Relaxed structures from a DFT study of an ordered monolayer of the thiol C10H5F17S (R-SH → RS* + ½ H2, R = 1H,1H,2H,2H-perfluorodecyl) on bare TiC(100)

They can include metastable forms, forms that only their symmetry keeps from distorting, and reference structures, such as a clean host or a free molecule. Many lattices were held, and may come from another functional. Learned potentials proposed many of the starting structures, and made any amorphous part.

A slab (44 C, 34 F, 8 H, 2 S and 24 Ti atoms), relaxed in rev-vdW-DF2 with the first 24 atoms held:
112
Lattice="5.0841 -3.3894 0 5.0841 7.6262 0 0 0 42" pbc="T T F"
C 2.542 -1.695 1
Ti 4.661 -1.271 1
C 0 0 1
Ti 2.118 0.424 1
C 4.237 0.847 1
Ti 6.355 1.271 1
C 1.695 2.542 1
Ti 3.813 2.966 1
C 5.932 3.389 1
Ti 8.05 3.813 1
C 3.389 5.084 1
Ti 5.508 5.508 1
Ti 2.542 -1.695 3.16
C 4.66 -1.271 3.16
Ti 0 0 3.16
C 2.118 0.424 3.16
Ti 4.237 0.847 3.16
C 6.355 1.271 3.16
Ti 1.695 2.542 3.16
C 3.813 2.966 3.16
Ti 5.932 3.389 3.16
C 8.05 3.813 3.16
Ti 3.389 5.084 3.16
C 5.508 5.508 3.16
C 2.533 -1.689 5.316
Ti 4.661 -1.265 5.276
C 6.77 -0.841 5.315
C 0.001 0 5.321
Ti 2.113 0.42 5.275
C 4.238 0.847 5.319
Ti 6.356 1.25 5.282
C 8.472 1.698 5.334
Ti 3.807 2.966 5.29
C 5.927 3.391 5.335
Ti 8.048 3.82 5.292
Ti 5.528 5.514 5.284
Ti 5.063 -3.338 7.369
Ti 2.584 -1.664 7.407
Ti 4.182 0.848 7.366
Ti 8.458 1.722 7.37
Ti 1.685 2.493 7.404
Ti 5.899 3.393 7.373
C 4.642 -1.273 7.504
C 2.114 0.444 7.506
C 3.813 2.959 7.487
C 8.058 3.816 7.487
C 6.337 1.274 7.604
C 5.498 5.526 7.607
S 6.813 0.76 9.28
S 6.155 5.243 9.278
H 4.491 0.514 9.933
H 5.03 2.237 9.999
H 9.175 2.92 9.993
H 0.417 -0.196 10.092
C 5.298 1.201 10.255
C 5.14 6.408 10.312
C 5.56 1.046 11.748
C 5.304 6.08 11.793
H 5.766 -0.002 12.021
H 4.98 5.046 12
H 6.426 1.657 12.057
F 3.984 2.794 12.138
H 6.352 6.18 12.121
F 8.235 3.655 12.162
F 3.256 0.699 12.295
F 4.933 -2.698 12.543
C 4.349 1.514 12.535
C 9.541 3.631 12.632
C 4.609 1.549 14.068
C 9.486 3.231 14.14
F 8.709 2.103 14.235
F 5.562 2.513 14.289
F 5.124 0.336 14.43
F 2.623 2.831 14.417
F 7.843 4.91 14.511
F 5.667 6.306 14.546
F 2.611 0.698 15.022
C 3.367 1.833 14.978
C 8.922 4.324 15.106
F 4.805 -2.356 15.302
C 3.754 2.266 16.441
F 7.308 3.101 16.37
F 4.24 3.539 16.384
C 8.485 3.778 16.51
F 6.616 -0.443 16.921
F 4.737 1.433 16.892
F 2.664 -1.621 16.973
F 4.359 6.308 16.961
C 2.561 2.228 17.459
F 2.168 0.934 17.619
C 8.294 4.913 17.58
F 4.436 -2.38 18.078
F 6.07 4.573 18.353
F 3.24 4.124 18.741
C 7.367 4.498 18.773
C 2.9 2.812 18.878
F 7.64 3.209 19.122
F 5.743 0.034 19.429
F 3.97 2.128 19.382
F 2.667 -0.94 19.679
C 6.814 -0.657 19.918
C 7.539 5.39 20.05
F 1.371 1.432 20.111
F 5.261 6.037 20.465
F 8.62 4.952 20.753
C 6.301 5.366 21.004
C 7.142 -0.069 21.331
F 7.459 1.242 21.263
F 5.923 4.089 21.251
F 3.081 2.651 21.907
F 6.042 -0.206 22.108
F 6.632 5.956 22.174

A slab (44 C, 34 F, 8 H, 2 S and 24 Ti atoms), relaxed in rev-vdW-DF2 with the first 24 atoms held:
112
Lattice="5.0841 -3.3894 0 5.0841 7.6262 0 0 0 42" pbc="T T F"
C 2.542 -1.695 1
Ti 4.661 -1.271 1
C 0 0 1
Ti 2.118 0.424 1
C 4.237 0.847 1
Ti 6.355 1.271 1
C 1.695 2.542 1
Ti 3.813 2.966 1
C 5.932 3.389 1
Ti 8.05 3.813 1
C 3.389 5.084 1
Ti 5.508 5.508 1
Ti 2.542 -1.695 3.16
C 4.66 -1.271 3.16
Ti 0 0 3.16
C 2.118 0.424 3.16
Ti 4.237 0.847 3.16
C 6.355 1.271 3.16
Ti 1.695 2.542 3.16
C 3.813 2.966 3.16
Ti 5.932 3.389 3.16
C 8.05 3.813 3.16
Ti 3.389 5.084 3.16
C 5.508 5.508 3.16
C 5.083 -3.389 5.319
Ti 4.657 -1.277 5.278
Ti 2.122 0.428 5.277
C 4.235 0.848 5.318
Ti 6.358 1.265 5.291
C 1.705 2.539 5.313
Ti 3.793 2.954 5.28
C 5.931 3.387 5.338
Ti 8.055 3.837 5.28
C 3.392 5.087 5.338
Ti 5.514 5.508 5.292
C 7.633 5.923 5.315
Ti 2.541 -1.651 7.412
Ti 6.735 -0.864 7.407
Ti 0.053 0.002 7.367
Ti 4.253 0.798 7.365
Ti 5.938 3.369 7.366
Ti 3.412 5.086 7.367
C 4.68 -1.259 7.492
C 2.115 0.401 7.496
C 6.348 1.273 7.492
C 5.505 5.512 7.495
C 3.834 2.955 7.638
C 8.071 3.794 7.641
S 3.162 3.042 9.309
S 7.784 4.384 9.318
H 5.121 -2.811 9.685
H 3.754 0.674 9.708
C 3.758 1.603 10.311
C 9.36 4.453 10.303
H 5.946 1.699 10.372
H 4.89 5.745 10.407
H 4.047 -2.348 10.993
H 2.929 1.486 11.028
C 5.08 1.827 11.047
C 4.599 6.571 11.079
F 1.893 -1.026 11.445
H 5.119 2.837 11.48
F 5.152 -0.464 11.649
H 8.797 2.863 11.653
C 5.751 6.812 12.059
C 5.16 0.815 12.175
F 0.681 0.49 12.501
F 7.449 0.217 12.581
F 5.518 4.611 12.894
F 4.032 0.929 12.967
C 6.396 0.907 13.136
F 6.775 2.217 13.246
C 5.657 5.91 13.321
F 7.946 5.403 13.755
F 4.512 6.277 13.97
C 6.847 5.981 14.337
F 5.414 -0.824 14.449
F 2.025 -0.334 14.592
C 6.109 0.345 14.574
F 2.835 2.268 15.031
F 5.346 1.262 15.239
F 3.199 4.446 15.252
C 7.375 0.057 15.445
F 6.152 3.989 15.453
C 6.582 5.258 15.708
F 8.668 4.209 16.165
F 5.609 5.937 16.379
F 3.41 -1.252 16.601
C 7.84 5.182 16.642
C 7.061 -0.028 16.985
F 5.852 -0.628 17.161
F 4.282 2.893 17.326
F 7.001 1.241 17.484
F 2.841 1.218 17.554
C 3.046 2.548 17.788
C 7.491 4.872 18.145
F 6.504 3.933 18.188
F 9.005 3.076 18.547
F 7.034 6.017 18.732
F 4.7 -2.483 18.769
C 8.704 4.333 18.974
C 3.011 2.787 19.334
F 3.518 4.022 19.605
F 5.097 1.659 19.682
F 6.802 -0.661 19.77
F 3.262 0.536 20.144
C 3.838 1.755 20.167
C 8.465 4.247 20.517
F 7.349 3.531 20.788
F 3.261 -2.154 21.067
F 9.527 3.626 21.079
F 3.897 2.179 21.449

A slab (44 C, 34 F, 8 H, 2 S and 24 Ti atoms), relaxed in rev-vdW-DF2 with the first 24 atoms held:
112
Lattice="5.0841 -3.3894 0 5.0841 7.6262 0 0 0 42" pbc="T T F"
C 2.542 -1.695 1
Ti 4.661 -1.271 1
C 0 0 1
Ti 2.118 0.424 1
C 4.237 0.847 1
Ti 6.355 1.271 1
C 1.695 2.542 1
Ti 3.813 2.966 1
C 5.932 3.389 1
Ti 8.05 3.813 1
C 3.389 5.084 1
Ti 5.508 5.508 1
Ti 2.542 -1.695 3.16
C 4.66 -1.271 3.16
Ti 0 0 3.16
C 2.118 0.424 3.16
Ti 4.237 0.847 3.16
C 6.355 1.271 3.16
Ti 1.695 2.542 3.16
C 3.813 2.966 3.16
Ti 5.932 3.389 3.16
C 8.05 3.813 3.16
Ti 3.389 5.084 3.16
C 5.508 5.508 3.16
C 2.547 -1.692 5.312
Ti 4.649 -1.275 5.294
C 6.771 -0.841 5.347
C 0.004 0 5.31
Ti 2.116 0.412 5.284
C 4.248 0.843 5.346
Ti 6.366 1.285 5.289
C 8.468 1.688 5.314
Ti 3.819 2.975 5.282
C 5.929 3.385 5.317
Ti 8.044 3.81 5.287
Ti 5.51 5.505 5.263
Ti 5.081 7.578 7.349
Ti 4.193 0.889 7.38
Ti 1.75 2.505 7.385
Ti 5.911 3.438 7.399
C 8.058 3.816 7.443
Ti 3.44 5.081 7.392
Ti 7.59 5.906 7.405
C 2.12 0.433 7.515
C 3.812 2.959 7.508
C 5.506 5.503 7.497
C 4.68 -1.291 7.62
C 6.357 1.271 7.676
S 6.874 2.043 9.243
S 4.067 -1.377 9.306
H 9.548 3.783 9.517
C 4.539 -2.961 10.185
H 1.634 0.542 10.277
H 6.698 -0.016 10.481
H 5.169 0.913 10.596
C 6.265 0.984 10.635
H 8.764 4.568 10.869
C 0.768 0.478 10.96
F 6.327 5.754 11.021
H 5.86 -2.044 11.634
H 7.714 2.144 11.803
C 6.01 6.847 11.807
C 6.756 1.615 11.948
F 3.246 -0.642 12.323
H 6.026 2.339 12.344
F 4.814 6.538 12.435
F 2.924 3.082 12.515
C 2.008 -0.651 12.927
C 7.001 0.529 12.976
F 5.87 -0.254 13.124
F 7.108 4.64 13.43
F 1.82 0.547 13.552
C 7.089 5.87 14.034
F 8.367 1.983 14.278
C 7.38 1.043 14.404
F 4.269 -2.37 14.473
F 5.935 5.985 14.745
F 6.269 1.65 14.918
F 3.912 2.764 14.858
C 3.238 -1.673 15.028
F 3.623 -0.372 15.18
C 2.802 3.341 15.404
F 1.826 2.395 15.557
F 7.466 4.124 16.275
C 7.995 5.374 16.451
F 4.303 4.64 16.731
C 3.191 3.852 16.835
F 5.102 -3.108 16.875
F 7.066 6.181 17.034
F 4.172 1.688 17.199
F 7.25 1.202 17.345
C 4.128 -2.338 17.437
F 4.61 -1.075 17.628
C 3.496 2.68 17.843
F 2.307 2.182 18.294
F 8.479 3.381 18.647
F 5.65 3.254 18.682
C 8.858 4.675 18.836
C 4.351 3.122 19.08
F 0.944 -0.192 19.409
F 7.824 5.363 19.399
F 3.905 4.328 19.531
F 4.313 0.83 19.782
C 4.932 -2.958 19.89
F 5.262 -1.704 20.259
C 4.285 2.104 20.27
F 6.62 1.811 20.76
F 3.117 2.293 20.945
F 9.582 3.998 20.983
C 5.458 2.241 21.294
F 5.599 3.53 21.681
F 5.18 1.485 22.38

A slab (24 C and 24 Ti atoms), relaxed in rev-vdW-DF2 with the first 24 atoms held:
48
Lattice="5.0841 -3.3894 0 5.0841 7.6262 0 0 0 42" pbc="T T F"
C 2.542 -1.695 1
Ti 4.661 -1.271 1
C 0 0 1
Ti 2.118 0.424 1
C 4.237 0.847 1
Ti 6.355 1.271 1
C 1.695 2.542 1
Ti 3.813 2.966 1
C 5.932 3.389 1
Ti 8.05 3.813 1
C 3.389 5.084 1
Ti 5.508 5.508 1
Ti 2.542 -1.695 3.16
C 4.66 -1.271 3.16
Ti 0 0 3.16
C 2.118 0.424 3.16
Ti 4.237 0.847 3.16
C 6.355 1.271 3.16
Ti 1.695 2.542 3.16
C 3.813 2.966 3.16
Ti 5.932 3.389 3.16
C 8.05 3.813 3.16
Ti 3.389 5.084 3.16
C 5.508 5.508 3.16
C 2.542 -1.695 5.315
Ti 4.66 -1.271 5.298
C 0 0 5.315
Ti 2.119 0.424 5.298
C 4.237 0.847 5.315
Ti 6.355 1.271 5.297
C 1.695 2.542 5.315
Ti 3.813 2.966 5.296
C 5.931 3.39 5.315
Ti 8.05 3.813 5.297
C 3.39 5.084 5.316
Ti 5.508 5.508 5.298
Ti 2.542 -1.695 7.395
Ti 0.001 0 7.395
Ti 4.237 0.847 7.395
Ti 1.695 2.542 7.395
Ti 5.931 3.389 7.395
Ti 3.389 5.084 7.395
C 4.661 -1.271 7.504
C 2.119 0.424 7.504
C 6.355 1.271 7.506
C 3.813 2.966 7.506
C 8.05 3.813 7.504
C 5.508 5.508 7.505

A slab (48 C, 34 F, 8 H, 2 S and 28 Ti atoms), relaxed in rev-vdW-DF2 with the first 28 atoms held:
120
Lattice="-5.9315 7.6262 0 -5.9315 -3.3894 0 0 0 42" pbc="T T F"
Ti -6.355 -1.271 1
C -4.237 -0.847 1
Ti -2.118 -0.424 1
C 0 0 1
C -6.779 0.847 1
Ti -4.66 1.271 1
C -2.542 1.695 1
C -9.321 2.542 1
Ti -7.202 2.966 1
C -5.084 3.389 1
Ti -2.966 3.813 1
Ti -9.745 4.66 1
C -7.626 5.084 1
Ti -5.508 5.508 1
C -6.355 -1.271 3.16
Ti -4.237 -0.847 3.16
C -2.118 -0.424 3.16
Ti 0 0 3.16
Ti -6.779 0.847 3.16
C -4.66 1.271 3.16
Ti -2.542 1.695 3.16
Ti -9.321 2.542 3.16
C -7.203 2.966 3.16
Ti -5.084 3.389 3.16
C -2.966 3.813 3.16
C -9.745 4.661 3.16
Ti -7.626 5.084 3.16
C -5.508 5.508 3.16
Ti -6.356 -1.271 5.282
C -4.233 -0.851 5.321
Ti -2.101 -0.443 5.291
C -0.008 -0.002 5.318
Ti -8.896 0.448 5.291
C -6.784 0.848 5.327
Ti -4.656 1.275 5.286
C -2.54 1.699 5.339
C -9.324 2.535 5.315
Ti -7.214 2.957 5.284
C -5.083 3.392 5.318
Ti -9.744 4.661 5.276
C -7.636 5.085 5.316
Ti -5.512 5.51 5.289
Ti -5.897 -3.361 7.4
Ti -4.278 -0.859 7.362
Ti -6.723 0.841 7.4
Ti -2.545 1.696 7.36
Ti -9.371 2.584 7.41
Ti -5.139 3.388 7.363
Ti -7.639 5.02 7.397
C -6.344 -1.266 7.499
C -4.664 1.264 7.502
C -7.193 2.977 7.491
C -9.768 4.651 7.502
C -5.511 5.492 7.483
C -2.131 -0.425 7.594
C -2.973 3.8 7.626
S -7.422 6.74 9.231
S -8.631 1.128 9.27
H -4.597 3.046 9.845
H -3.084 0.798 9.944
H -4.442 -1.39 10.033
C -2.676 -0.112 10.413
C -3.899 3.674 10.427
H -5.174 5.433 10.589
C -3.798 -1.046 10.865
H -3.305 3.009 11.071
F -5.361 0.707 11.181
H -2.056 0.174 11.271
C -4.635 4.733 11.251
F -6.688 3.535 11.431
H -9.312 5.684 11.351
F -6.794 -1.359 11.828
C -4.667 -0.283 11.849
H -9.852 1.92 11.863
C -5.641 4.058 12.172
C -5.712 -1.128 12.645
F -6.996 5.953 12.623
F -3.868 0.343 12.792
F -5.045 3.008 12.832
F -5.16 -2.339 12.969
C -6.253 4.989 13.267
F -6.432 0.882 13.686
F -8.149 3.583 13.707
F -2.645 2.846 13.86
F -5.224 5.612 13.919
C -6.204 -0.434 13.958
C -7.151 4.273 14.346
F -1.56 1.012 14.482
C -7.515 -1.017 14.575
F -2.637 -1.471 14.731
F -5.216 -0.547 14.893
F -6.368 3.394 15.028
C -7.82 5.229 15.396
F -9.928 4.186 15.745
C -7.687 -0.615 16.087
F -3.851 1.629 16.083
F -3.87 3.855 16.115
F -6.826 5.872 16.076
F -7.217 0.654 16.263
C -8.781 4.497 16.418
C -3.239 2.74 16.588
F -6.944 -1.474 16.84
F -8.209 3.341 16.863
F -3.738 -1.077 17.24
C -9.143 5.365 17.675
F -11.253 4.241 18.006
F -5.71 2.18 18.094
C -3.374 2.717 18.148
F -5.178 4.289 18.433
F -8 5.62 18.378
F -3.016 1.483 18.608
F -8.467 0.264 18.685
C -4.817 3.011 18.676
C -10.154 4.695 18.672
F -5.473 -0.969 19.306
F -9.534 3.635 19.269
C -4.733 -1.981 19.809
F -4.839 2.805 20.012
F -3.7 -1.462 20.509
F -5.509 -2.703 20.649

A slab (48 C, 34 F, 8 H, 2 S and 28 Ti atoms), relaxed in rev-vdW-DF2 with the first 28 atoms held:
120
Lattice="-5.9315 7.6262 0 -5.9315 -3.3894 0 0 0 42" pbc="T T F"
Ti -6.355 -1.271 1
C -4.237 -0.847 1
Ti -2.118 -0.424 1
C 0 0 1
C -6.779 0.847 1
Ti -4.66 1.271 1
C -2.542 1.695 1
C -9.321 2.542 1
Ti -7.202 2.966 1
C -5.084 3.389 1
Ti -2.966 3.813 1
Ti -9.745 4.66 1
C -7.626 5.084 1
Ti -5.508 5.508 1
C -6.355 -1.271 3.16
Ti -4.237 -0.847 3.16
C -2.118 -0.424 3.16
Ti 0 0 3.16
Ti -6.779 0.847 3.16
C -4.66 1.271 3.16
Ti -2.542 1.695 3.16
Ti -9.321 2.542 3.16
C -7.203 2.966 3.16
Ti -5.084 3.389 3.16
C -2.966 3.813 3.16
C -9.745 4.661 3.16
Ti -7.626 5.084 3.16
C -5.508 5.508 3.16
Ti -6.366 -1.271 5.292
C -4.239 -0.848 5.317
Ti -2.118 -0.419 5.295
Ti -8.884 0.433 5.29
C -6.788 0.846 5.316
Ti -4.661 1.272 5.284
C -2.547 1.691 5.337
C -9.318 2.537 5.314
Ti -7.203 2.957 5.276
C -5.077 3.389 5.327
Ti -9.742 4.664 5.276
C -7.628 5.091 5.322
Ti -5.507 5.508 5.285
C -5.936 7.621 5.324
Ti -4.293 -0.868 7.361
Ti -6.738 0.859 7.414
Ti -2.576 1.676 7.412
Ti -9.33 2.582 7.361
Ti -5.133 3.385 7.377
Ti -11.812 4.224 7.386
Ti -7.612 5.036 7.37
C -6.339 -1.283 7.503
C -4.684 1.267 7.506
C -7.198 2.984 7.493
C -9.748 4.644 7.502
C -5.506 5.5 7.504
C -2.131 -0.459 7.583
C -2.991 3.818 7.615
S -1.984 0.13 9.276
S -8.287 0.441 9.307
H -9.074 2.826 9.621
H -3.99 -1.308 9.682
C -8.984 1.902 10.226
H -5.17 4.815 10.159
C -3.313 -0.698 10.31
H -4.627 1.024 10.412
C -4.36 4.912 10.904
H -2.787 -1.4 10.973
H -8.192 2.112 10.961
C -4.064 0.37 11.099
F -11.098 3.74 11.315
F -6.05 -0.928 11.418
H -4.246 3.949 11.429
H -3.357 0.994 11.674
C -4.774 5.953 11.926
F -6.963 5.034 11.987
C -5.034 -0.262 12.084
F -6.216 1.794 12.264
F -9.644 2.874 12.755
C -5.945 5.449 12.819
F -4.385 -1.19 12.872
C -5.705 0.774 13.035
F -1.45 -0.314 13.122
F -8.032 0.259 13.205
F -5.493 4.349 13.493
F -4.728 1.306 13.833
C -6.543 6.494 13.829
C -6.871 0.219 13.937
F -6.618 -1.076 14.271
F -11.471 3.862 14.357
F -8.272 5 14.502
F -6.962 2.362 14.993
C -7.321 5.835 15.02
F -2.845 0.095 15.322
C -7.08 1.03 15.266
F -9.393 1.586 15.315
F -6.426 5.107 15.745
F -2.907 2.874 15.77
C -8.479 0.79 15.94
C -2.08 -0.794 16.014
F -6.097 0.664 16.141
F -4.176 -1.845 16.42
F -1.103 -0.107 16.679
C -3.011 -1.52 17.055
C -8.502 1.112 17.476
F -4.847 3.773 17.529
F -8.347 4.956 17.486
F -7.766 2.24 17.704
F -10.38 2.572 17.664
F -3.755 0.583 17.913
C -4.013 4.727 18.042
F -7.933 0.069 18.147
C -3.346 -0.657 18.316
F -5.642 -1.337 18.585
F -2.223 -0.528 19.08
C -4.463 -1.255 19.234
C -4.122 4.649 19.6
F -10.044 5.137 19.663
F -3.957 3.384 20.039
F -5.352 5.075 19.968
F -9.124 2.055 20.177
F -4.614 -0.447 20.307

A slab (48 C, 34 F, 8 H, 2 S and 28 Ti atoms), relaxed in rev-vdW-DF2 with the first 28 atoms held:
120
Lattice="-5.9315 7.6262 0 -5.9315 -3.3894 0 0 0 42" pbc="T T F"
Ti -6.355 -1.271 1
C -4.237 -0.847 1
Ti -2.118 -0.424 1
C 0 0 1
C -6.779 0.847 1
Ti -4.66 1.271 1
C -2.542 1.695 1
C -9.321 2.542 1
Ti -7.202 2.966 1
C -5.084 3.389 1
Ti -2.966 3.813 1
Ti -9.745 4.66 1
C -7.626 5.084 1
Ti -5.508 5.508 1
C -6.355 -1.271 3.16
Ti -4.237 -0.847 3.16
C -2.118 -0.424 3.16
Ti 0 0 3.16
Ti -6.779 0.847 3.16
C -4.66 1.271 3.16
Ti -2.542 1.695 3.16
Ti -9.321 2.542 3.16
C -7.203 2.966 3.16
Ti -5.084 3.389 3.16
C -2.966 3.813 3.16
C -9.745 4.661 3.16
Ti -7.626 5.084 3.16
C -5.508 5.508 3.16
Ti -6.361 -1.268 5.287
C -4.237 -0.847 5.321
Ti -2.113 -0.447 5.285
C -0.009 -0.003 5.321
Ti -8.884 0.438 5.291
C -6.787 0.852 5.318
Ti -4.661 1.273 5.287
C -2.544 1.691 5.344
C -9.318 2.539 5.312
Ti -7.207 2.96 5.281
C -5.079 3.392 5.328
Ti -9.739 4.665 5.277
C -7.632 5.093 5.312
Ti -5.513 5.507 5.289
Ti -4.29 -0.858 7.366
Ti -6.737 0.868 7.419
Ti -2.554 1.689 7.371
Ti -9.343 2.588 7.361
Ti -5.131 3.39 7.379
Ti -11.82 4.255 7.374
Ti -7.62 5.039 7.41
C -6.347 -1.274 7.493
C -4.674 1.27 7.506
C -7.196 2.991 7.494
C -9.762 4.647 7.489
C -5.493 5.51 7.494
C -2.14 -0.411 7.639
C -2.991 3.819 7.619
S -1.811 -1.002 9.312
S -8.313 0.474 9.307
H -9.124 2.863 9.583
H -4.196 -1.529 9.709
C -8.94 1.979 10.227
C -3.367 -1.118 10.316
H -4.1 0.94 10.364
H -5.087 4.76 10.423
H -8.074 2.253 10.85
H -9.033 5.709 11.028
C -3.762 0.154 11.061
C -4.227 5.016 11.068
F -11.158 3.791 11.204
F -6.054 -0.468 11.287
H -2.914 0.544 11.65
H -4.001 4.15 11.709
C -4.904 -0.175 12.007
C -10.581 2.787 11.957
F -5.379 2.136 12.324
F -6.716 5.103 12.458
F -9.488 3.353 12.587
F -4.598 -1.289 12.761
C -5.264 0.952 13.012
F -7.632 1.277 13.083
C -5.649 5.724 13.07
F -0.968 0.11 13.236
C -6.61 0.711 13.802
F -4.988 4.796 13.829
F -6.853 -0.623 13.903
F -4.223 1.075 13.892
C -6.217 6.837 14.012
F -8.391 6.015 14.474
F -11.105 4.083 14.613
C -7.223 6.316 15.112
C -6.618 1.31 15.246
F -6.051 2.55 15.214
F -8.651 2.553 15.357
F -8.787 0.337 15.515
F -2.008 0.89 15.7
F -6.739 5.181 15.693
C -8.056 1.436 15.867
F -5.87 0.49 16.04
C -1.575 -0.276 16.263
F -3.739 -1.237 16.678
F -0.41 -0.037 16.933
C -2.633 -0.764 17.321
C -8.05 1.547 17.43
F -4.51 4.811 17.373
F -3.767 1.319 17.65
F -7.068 2.421 17.805
F -9.513 3.389 17.825
F -7.773 0.318 17.955
C -9.412 2.044 18.021
F -8.002 5.844 18.039
C -3.096 0.344 18.328
F -5.122 -0.807 18.949
F -2 0.896 18.927
C -4.048 -0.168 19.464
C -9.587 1.767 19.551
F -3.869 3.844 19.782
F -4.724 5.852 19.999
F -4.479 0.901 20.171
F -8.489 2.164 20.234
F -3.4 -1.006 20.301

A slab (26 C, 17 F, 4 H, 1 S and 16 Ti atoms), relaxed in rev-vdW-DF2 with the first 16 atoms held:
64
Lattice="5.0841 -3.3894 0 3.3894 5.0841 0 0 0 42" pbc="T T F"
C 2.542 -1.695 1
Ti 4.661 -1.271 1
C 0 0 1
Ti 2.118 0.424 1
C 4.237 0.847 1
Ti 6.355 1.271 1
C 1.695 2.542 1
Ti 3.813 2.966 1
Ti 2.542 -1.695 3.16
C 4.66 -1.271 3.16
Ti 0 0 3.16
C 2.118 0.424 3.16
Ti 4.237 0.847 3.16
C 6.355 1.271 3.16
Ti 1.695 2.542 3.16
C 3.813 2.966 3.16
C 2.543 -1.694 5.324
Ti 4.664 -1.273 5.299
C 0.006 -0.002 5.322
Ti 2.102 0.432 5.304
C 4.235 0.846 5.322
Ti 6.359 1.269 5.271
C 1.7 2.538 5.327
Ti 3.812 2.966 5.291
Ti 6.798 -0.805 7.41
Ti 4.284 0.85 7.368
Ti 8.439 1.664 7.413
Ti 5.948 3.346 7.369
C 4.65 -1.262 7.494
C 6.366 1.265 7.509
C 3.829 2.957 7.503
C 2.142 0.413 7.592
S 1.472 0.78 9.229
H 4.559 0.253 9.824
H 2.568 -1.221 10.105
C 2.5 -0.171 10.439
C 3.877 0.446 10.676
H 3.794 1.535 10.83
F 6.735 0.426 11.287
H 1.89 -0.139 11.355
F 4.769 -1.52 11.696
C 4.517 -0.173 11.908
C 5.855 0.512 12.336
F 5.58 1.838 12.558
F 3.651 -0.094 12.975
F 3.653 4.106 13.144
F 1.852 2.018 13.294
C 6.543 -0.097 13.611
C 7.796 0.689 14.14
F 7.419 1.967 14.427
F 5.63 -0.155 14.62
F 2.209 -0.941 14.987
F 3.717 2.163 15.167
C 3.361 3.454 15.436
C 4.636 4.217 15.95
F 0.925 0.445 16.156
F 2.428 3.46 16.43
F 4.135 -0.763 16.873
F 5.578 2.342 17.1
C 5.242 3.654 17.28
C 3.139 -0.687 17.78
F 2.878 0.613 18.039
F 4.316 3.744 18.278
F 3.55 -1.282 18.923

A slab (26 C, 17 F, 4 H, 1 S and 16 Ti atoms), relaxed in rev-vdW-DF2 with the first 16 atoms held:
64
Lattice="0.8474 6.7789 0 -5.0841 3.3894 0 0 0 42" pbc="T T F"
C 0 0 1
C -2.542 1.695 1
Ti -0.424 2.118 1
Ti -2.966 3.813 1
C -0.847 4.237 1
C -3.389 5.931 1
Ti -1.271 6.355 1
Ti -3.813 8.05 1
Ti 0 0 3.16
Ti -2.542 1.695 3.16
C -0.424 2.118 3.16
C -2.966 3.813 3.16
Ti -0.847 4.237 3.16
Ti -3.389 5.931 3.16
C -1.271 6.355 3.16
C -3.813 8.05 3.16
C -2.539 1.692 5.321
Ti -0.426 2.115 5.282
Ti -2.959 3.825 5.285
C -0.846 4.243 5.321
C -3.384 5.935 5.325
Ti -1.279 6.341 5.303
C 0.843 6.781 5.322
Ti -3.816 8.048 5.287
Ti -2.553 1.747 7.362
Ti -5.033 3.401 7.369
Ti -0.81 4.2 7.41
Ti -3.435 5.951 7.411
C -0.415 2.131 7.507
C -2.976 3.801 7.497
C -3.804 8.066 7.499
C -1.264 6.378 7.589
S -1.642 5.727 9.232
H -2.812 1.888 9.989
H 0.158 7.225 9.955
C -0.775 6.862 10.418
C -1.677 8.021 10.841
F -0.777 2.808 11.262
H -0.525 6.223 11.278
H -2.608 7.632 11.285
F -3.247 3.994 11.557
C -1.816 2.123 11.86
C -2.766 3.163 12.539
F -1.265 1.342 12.858
F -1.062 4.719 13.146
F -2.975 9.248 13.069
F -3.453 5.991 13.373
C -2.126 4.037 13.677
C -3.093 5.089 14.338
F -1.67 3.197 14.648
F -4.206 4.442 14.785
F -1.372 6.559 15.088
F -3.931 7.758 15.298
C -2.463 5.879 15.548
C -3.442 6.899 16.241
F -2.063 4.983 16.497
F -4.481 6.2 16.785
F -1.755 8.486 16.868
F -4.225 9.68 17.203
C -2.786 7.756 17.381
C -3.753 8.769 18.084
F -2.303 6.921 18.346
F 0.29 4.746 18.663
F -3.902 2.642 19.042

A slab (16 C and 16 Ti atoms), relaxed in rev-vdW-DF2 with the first 16 atoms held:
32
Lattice="0.8474 6.7789 0 -5.0841 3.3894 0 0 0 42" pbc="T T F"
C 0 0 1
C -2.542 1.695 1
Ti -0.424 2.118 1
Ti -2.966 3.813 1
C -0.847 4.237 1
C -3.389 5.931 1
Ti -1.271 6.355 1
Ti -3.813 8.05 1
Ti 0 0 3.16
Ti -2.542 1.695 3.16
C -0.424 2.118 3.16
C -2.966 3.813 3.16
Ti -0.847 4.237 3.16
Ti -3.389 5.931 3.16
C -1.271 6.355 3.16
C -3.813 8.05 3.16
C 0 0 5.317
C -2.542 1.694 5.317
Ti -0.424 2.118 5.297
Ti -2.966 3.813 5.297
C -0.848 4.237 5.316
C -3.39 5.931 5.316
Ti -1.271 6.355 5.297
Ti -3.813 8.05 5.297
Ti 0 0 7.396
Ti -2.542 1.695 7.396
Ti -0.847 4.237 7.396
Ti -3.39 5.932 7.396
C -0.424 2.118 7.506
C -2.966 3.813 7.506
C -1.272 6.355 7.506
C -3.813 8.05 7.506
